{"formula": "NbCrCaSrO6", "sg": "Pc, monoclinic", "xc": "r2SCAN+U", "elastic constant (C46) [GPa]": -0.9}
{"formula": "tetrasodium uranyl tricarbonate", "sg": "Cc, monoclinic", "xc": "DFT-r2SCAN", "elastic constant (C11) [GPa]": 98.0, "elastic constant (C12) [GPa]": 37.6, "elastic constant (C13) [GPa]": 20.0, "elastic constant (C22) [GPa]": 101, "elastic constant (C23) [GPa]": 19.1, "elastic constant (C33) [GPa]": 65.1}
{"formula": "Co5Ta4As5", "sg": "I-4, tetragonal", "xc": "DFT-r2SCAN", "elastic constant (C11) [GPa]": 288, "elastic constant (C12) [GPa]": 117, "elastic constant (C13) [GPa]": 121, "elastic constant (C33) [GPa]": 295, "elastic constant (C44) [GPa]": 96.1, "elastic constant (C66) [GPa]": 86.4}
{"formula": "Ga6Ir7Sc4", "sg": "Im-3m, cubic", "xc": "DFT-r2SCAN", "elastic constant (C11) [GPa]": 284, "elastic constant (C12) [GPa]": 128, "elastic constant (C44) [GPa]": 77.0}
{"formula": "AuSr2As", "sg": "R-3m, rhombohedral", "xc": "r2SCAN+rVV10", "elastic constant (C11) [GPa]": 70.7, "elastic constant (C12) [GPa]": 21.1, "elastic constant (C13) [GPa]": 28.0, "elastic constant (C33) [GPa]": 31.7, "elastic constant (C44) [GPa]": 28.8, "elastic constant (C14) [GPa]": 9.0}
{"formula": "Bi2Zr2Ba", "sg": "I4/mmm, tetragonal", "xc": "r2SCAN+rVV10", "elastic constant (C11) [GPa]": 80.1, "elastic constant (C12) [GPa]": 46.4, "elastic constant (C13) [GPa]": 32.6, "elastic constant (C33) [GPa]": 71.4, "elastic constant (C44) [GPa]": 31.8, "elastic constant (C66) [GPa]": 25.1}
{"formula": "In3Pt2NiLa3", "sg": "P-62m, hexagonal", "xc": "DFT-r2SCAN", "elastic constant (C11) [GPa]": 118, "elastic constant (C12) [GPa]": 56.4, "elastic constant (C13) [GPa]": 79.2, "elastic constant (C33) [GPa]": 116, "elastic constant (C44) [GPa]": 45.0}
{"formula": "MnIr2Ga8", "sg": "C2/m", "xc": "DFT-r2SCAN", "elastic constant (C11) [GPa]": 154, "elastic constant (C12) [GPa]": 55.7, "elastic constant (C13) [GPa]": 59.6, "elastic constant (C22) [GPa]": 226, "elastic constant (C23) [GPa]": -3.6, "elastic constant (C33) [GPa]": 226}
{"formula": "SnCu2Y", "sg": "P6_3/mmc, hexagonal", "xc": "DFT-r2SCAN", "elastic constant (C11) [GPa]": 166, "elastic constant (C12) [GPa]": 76.8, "elastic constant (C13) [GPa]": 67.6, "elastic constant (C33) [GPa]": 113, "elastic constant (C44) [GPa]": 46.9}
{"formula": "In2CuSr8", "sg": "C2/m, monoclinic", "xc": "DFT-r2SCAN", "elastic constant (C46) [GPa]": 3.3}
{"formula": "LaSbF8", "sg": "P2_1/m, monoclinic", "xc": "DFT-r2SCAN", "elastic constant (C44) [GPa]": 11.5, "elastic constant (C55) [GPa]": 16.2, "elastic constant (C66) [GPa]": 14.2, "elastic constant (C15) [GPa]": 4.2, "elastic constant (C25) [GPa]": 0.3, "elastic constant (C35) [GPa]": 5.2}
{"formula": "Ru2TaP", "sg": "Pnma, orthorhombic", "xc": "DFT-r2SCAN", "elastic constant (C44) [GPa]": 135, "elastic constant (C55) [GPa]": 150, "elastic constant (C66) [GPa]": 205}
{"formula": "GaIrRhZr", "sg": "I-4m2, tetragonal", "xc": "DFT-r2SCAN", "elastic constant (C11) [GPa]": 276, "elastic constant (C12) [GPa]": 185, "elastic constant (C13) [GPa]": 169, "elastic constant (C33) [GPa]": 309, "elastic constant (C44) [GPa]": 91.8, "elastic constant (C66) [GPa]": 142}
{"formula": "AuPtTeO6", "sg": "C2/c, monoclinic", "xc": "DFT-r2SCAN", "elastic constant (C44) [GPa]": 29.2, "elastic constant (C55) [GPa]": 24.1, "elastic constant (C66) [GPa]": 67.7, "elastic constant (C15) [GPa]": 9.3, "elastic constant (C25) [GPa]": 0.4, "elastic constant (C35) [GPa]": 9.3}
{"formula": "La8Ge5Bi", "sg": "I-4, tetragonal", "xc": "DFT-r2SCAN", "elastic constant (C16) [GPa]": 2.8}
{"formula": "YCoRhGe2", "sg": "I-4m2", "xc": "DFT-r2SCAN", "elastic constant (C11) [GPa]": 196, "elastic constant (C12) [GPa]": 71.1, "elastic constant (C13) [GPa]": 102, "elastic constant (C33) [GPa]": 210, "elastic constant (C44) [GPa]": 69.1, "elastic constant (C66) [GPa]": 49.4}
{"formula": "Mg3Zn9Ga2", "sg": "Immm", "xc": "DFT-r2SCAN", "elastic constant (C11) [GPa]": 125, "elastic constant (C12) [GPa]": 50.0, "elastic constant (C13) [GPa]": 43.9, "elastic constant (C22) [GPa]": 109, "elastic constant (C23) [GPa]": 57.4, "elastic constant (C33) [GPa]": 98.7}
{"formula": "InSc5", "sg": "Cmmm, orthorhombic", "xc": "DFT-r2SCAN", "elastic constant (C44) [GPa]": 56.1, "elastic constant (C55) [GPa]": 55.1, "elastic constant (C66) [GPa]": 56.5}
{"formula": "Co2Mn3Fe(PO4)6", "sg": "P1", "xc": "r2SCAN+U", "elastic constant (C44) [GPa]": 64.2, "elastic constant (C55) [GPa]": 49.5, "elastic constant (C66) [GPa]": 45.3, "elastic constant (C14) [GPa]": 1.5, "elastic constant (C15) [GPa]": 17.4, "elastic constant (C16) [GPa]": -12.6}
{"formula": "Ti2VRh5", "sg": "Pbam", "xc": "DFT-r2SCAN", "elastic constant (C11) [GPa]": 369, "elastic constant (C12) [GPa]": 156, "elastic constant (C13) [GPa]": 186, "elastic constant (C22) [GPa]": 352, "elastic constant (C23) [GPa]": 210, "elastic constant (C33) [GPa]": 299}
{"formula": "Pb2CaO2Cl2", "sg": "C2/m, monoclinic", "xc": "r2SCAN+rVV10", "elastic constant (C46) [GPa]": -2.6}
{"formula": "V6P2N", "sg": "C2/m", "xc": "DFT-r2SCAN", "elastic constant (C11) [GPa]": 301, "elastic constant (C12) [GPa]": 175, "elastic constant (C13) [GPa]": 175, "elastic constant (C22) [GPa]": 339, "elastic constant (C23) [GPa]": 136, "elastic constant (C33) [GPa]": 438}
{"formula": "RhTaS4", "sg": "Pmn2_1, orthorhombic", "xc": "r2SCAN+rVV10", "elastic constant (C44) [GPa]": 4.5, "elastic constant (C55) [GPa]": 15.9, "elastic constant (C66) [GPa]": 53.7}
{"formula": "Sc4CN", "sg": "P2/m, monoclinic", "xc": "DFT-r2SCAN", "elastic constant (C11) [GPa]": 175, "elastic constant (C12) [GPa]": 27.2, "elastic constant (C13) [GPa]": 26.7, "elastic constant (C22) [GPa]": 230, "elastic constant (C23) [GPa]": 57.1, "elastic constant (C33) [GPa]": 233}